{"formula": "chalcostibite-type CuSbSe2", "case": "F_Se defect, 4c (0.38, 0.25, 0.6)", "xc": "r²SCAN+rVV10 with HSE06 band edges", "transition level above valence band (+1/-1) [eV]": 0.78, "transition level below conduction band (+1/-1) [eV]": 0.43}
{"formula": "monoclinic Ba1 N10 Si7", "sg": "Pc", "case": "N_i defect", "xc": "HSE06", "transition level above valence band (+2/+1) [eV]": 0.58, "transition level below conduction band (+2/+1) [eV]": 4.70, "transition level above valence band (+1/0) [eV]": 1.57, "transition level below conduction band (+1/0) [eV]": 3.70, "transition level above valence band (0/-1) [eV]": 2.97, "transition level below conduction band (0/-1) [eV]": 2.30}
{"formula": "monoclinic Bi1 In1 S3", "sg": "P2_1/m", "case": "Co_In defect", "xc": "r²SCAN+rVV10 with HSE06 band edges", "transition level above valence band (+3/+2) [eV]": 0.14, "transition level below conduction band (+3/+2) [eV]": 1.83, "transition level above valence band (+2/0) [eV]": 0.40, "transition level below conduction band (+2/0) [eV]": 1.57, "transition level above valence band (0/-1) [eV]": 1.04, "transition level below conduction band (0/-1) [eV]": 0.93}
{"formula": "InGeS3", "sg": "P-31m", "case": "In vacancy", "xc": "HSE06", "remark": "further charges may be stable", "transition level above valence band (-2/-3) [eV]": 1.39, "transition level below conduction band (-2/-3) [eV]": 0.52}
{"formula": "Ca5SeS4", "sg": "C2/m", "case": "Mn on Ca's site, site 4i at 0.4 0 0.6", "xc": "HSE06", "transition level above valence band (+1/0) [eV]": 0.31, "transition level below conduction band (+1/0) [eV]": 2.93}
{"formula": "HfO2", "sg": "Pca21", "case": "Sc on Hf's site next to Ta on Hf's site", "xc": "PBE0", "remark": "some electrons of Sc_Hf–Ta_Hf(-4) may be the host's own; some electrons of Sc_Hf–Ta_Hf(-5) may be the host's own; Sc_Hf–Ta_Hf(-5) may not be converged", "transition level above valence band (-4/-5) [eV]": 6.11}
{"formula": "α-Al2O3", "sg": "R-3c", "case": "(N_O + V_Al) complex", "xc": "HSE06", "remark": "N_O–v_Al(+2) can rearrange into a lower defect; N_O–v_Al(+1) can rearrange into a lower defect; N_O–v_Al can rearrange into a lower defect", "transition level above valence band (+2/+1) [eV]": 2.00, "transition level below conduction band (+2/+1) [eV]": 6.10}
{"formula": "tetragonal Ca1 O4 W1", "sg": "I4_1/a", "case": "O_i defect", "xc": "HSE06", "remark": "further charges may be stable", "transition level above valence band (+1/0) [eV]": 1.10, "transition level below conduction band (+1/0) [eV]": 4.58, "transition level above valence band (0/-2) [eV]": 3.08, "transition level below conduction band (0/-2) [eV]": 2.60}
{"formula": "triclinic F1 S2 Sb1 Sr1", "sg": "P-1", "case": "Te_Sb defect, 2i Wyckoff site with reduced coordinates (0.23, 0.96, 0.37)", "xc": "HSE06", "remark": "further charges may be stable", "transition level above valence band (+1/-1) [eV]": 1.38, "transition level below conduction band (+1/-1) [eV]": 0.68}
{"formula": "tetragonal ordered Mg0.5Zn0.5Te", "sg": "P-4m2", "case": "V_Te defect", "xc": "HSE06", "remark": "further charges may be stable", "transition level above valence band (+2/0) [eV]": 1.29, "transition level below conduction band (+2/0) [eV]": 1.25, "transition level above valence band (0/-2) [eV]": 2.26, "transition level below conduction band (0/-2) [eV]": 0.28}
{"formula": "monoclinic ordered Hf0.5Ti0.5O2", "sg": "P2/c", "case": "N_O defect, Wyckoff site 4g, x = 0.25, y = 0.44, z = 0.99", "xc": "r²SCAN with HSE06 band edges", "remark": "further charges may be stable", "transition level above valence band (+3/-1) [eV]": 1.85, "transition level below conduction band (+3/-1) [eV]": 2.98}
{"formula": "monoclinic As3 Ge1 In1 Zn1", "sg": "Cm", "case": "Sn_In defect", "xc": "HSE06", "transition level above valence band (+1/0) [eV]": 0.30, "transition level below conduction band (+1/0) [eV]": 0.00}
{"formula": "orthorhombic Be1 Hg1 Se2", "sg": "Pna2_1", "case": "Be_i defect", "xc": "DD-RSH-CAM", "remark": "further charges may be stable", "transition level above valence band (+2/+1) [eV]": 1.79, "transition level below conduction band (+2/+1) [eV]": 0.45, "transition level above valence band (+1/0) [eV]": 1.86, "transition level below conduction band (+1/0) [eV]": 0.38}
{"formula": "tetragonal Ag1 In1 Mg2 S4", "sg": "I-42m", "case": "Mg_Ag defect", "xc": "HSE06", "remark": "further charges may be stable", "transition level above valence band (+1/0) [eV]": 2.76, "transition level below conduction band (+1/0) [eV]": 0.06}
{"formula": "orthorhombic ordered InAs0.75P0.25", "sg": "Pmm2", "case": "P_In defect, 1a (0, 0, 0)", "xc": "r²SCAN+rVV10 with HSE06 band edges", "remark": "further charges may be stable", "transition level above valence band (+2/+1) [eV]": 0.60, "transition level below conduction band (+2/+1) [eV]": 0.03}
{"formula": "beta-Si3N4", "sg": "P63/m", "case": "Mg on Si's site next to interstitial O", "xc": "r2SCAN", "remark": "Mg_Si–O_i(+1) can rearrange into a lower defect; Mg_Si–O_i(0) can rearrange into a lower defect; Mg_Si–O_i can rearrange into a lower defect", "transition level above valence band (+1/0) [eV]": -0.18}
{"formula": "monoclinic ordered Hf0.5Zr0.5O2", "sg": "Pc", "case": "(W_Hf + V_Hf) complex, ordered arrangement of the alloy atoms", "xc": "PBE0", "remark": "W_Hf–v_Hf(-4) may not be converged; W_Hf–v_Hf(-5) may not be converged; W_Hf–v_Hf can rearrange into a lower defect; a level of W_Hf–v_Hf may be missing", "transition level above valence band (-4/-5) [eV]": 5.53}
{"formula": "tetragonal Ba1 F1 P1 Zn1", "sg": "P4/nmm", "case": "V_F defect", "xc": "r²SCAN with HSE06 band edges", "transition level above valence band (+1/0) [eV]": 1.21, "transition level below conduction band (+1/0) [eV]": 0.01}
{"formula": "orthorhombic Ag2 S2 Se1 Sn1", "sg": "Cmc2_1", "case": "V_Se defect", "xc": "HSE06", "remark": "further charges may be stable", "transition level above valence band (0/-1) [eV]": 0.84, "transition level below conduction band (0/-1) [eV]": 0.20}
{"formula": "Ba2SiSe4", "sg": "P21/m", "case": "Al on Si's site", "xc": "HSE06", "remark": "further charges may be stable", "transition level above valence band (+1/0) [eV]": 0.38, "transition level below conduction band (+1/0) [eV]": 2.87, "transition level above valence band (0/-1) [eV]": 0.61, "transition level below conduction band (0/-1) [eV]": 2.64}
{"formula": "hexagonal Cu1 Sb1 Sr1", "sg": "P6_3/mmc", "case": "Nd_Sr defect", "xc": "r²SCAN+rVV10 with HSE06 band edges", "remark": "4f levels left out", "transition level above valence band (+1/0) [eV]": 0.24, "transition level below conduction band (+1/0) [eV]": 0.16}
{"formula": "tetragonal Be1 Cd3 S4", "sg": "I-42m", "case": "H_i defect", "xc": "r²SCAN with HSE06 band edges", "transition level above valence band (+1/-1) [eV]": 2.11, "transition level below conduction band (+1/-1) [eV]": 0.60}
{"formula": "HT-clinoenstatite MgSiO3", "case": "N_O defect, 8f site, fractional coordinates 0.15, 0.47, 0.88", "xc": "HSE06", "transition level above valence band (+1/0) [eV]": 1.16, "transition level below conduction band (+1/0) [eV]": 5.42, "transition level above valence band (0/-1) [eV]": 2.68, "transition level below conduction band (0/-1) [eV]": 3.90}
{"formula": "monoclinic Li1 Mo1 O4 Rb1", "sg": "Cc", "case": "H_i defect", "xc": "HSE06", "transition level above valence band (+1/0) [eV]": 4.07, "transition level below conduction band (+1/0) [eV]": 2.06, "transition level above valence band (0/-1) [eV]": 5.17, "transition level below conduction band (0/-1) [eV]": 0.97}